Computed values

Al on Hf's site in a stack of monoclinic HfO2(010) between TiN(001) electrodes with 7.5 more O per nm², 3.4 Å from the electrode's outer plane at interface 1, in the monoclinic HfO2, at a site bonded to 7 O, 9.4×10¹³ per cm² by HSE06 (remark: one site in one model; the defect moves or rebonds away from this site; includes a wider rearrangement of the stack; a hybrid's energy for a metal is a doubtful reference; not checked against measurements) → E_f(EF = electrode Fermi level) vs. fcc Al and hcp Hf 2.37 eV